Computed values

BiLaSb (P4/nmm)
functional: r2SCAN+rVV10, from the optical spectrum
plasma frequency of the Drude term: 4.38 eV

GeN2Ti4 (Cmcm)
functional: isotropic Eliashberg theory in r2SCAN
isotropic Eliashberg T_c (r2SCAN): 0.1 K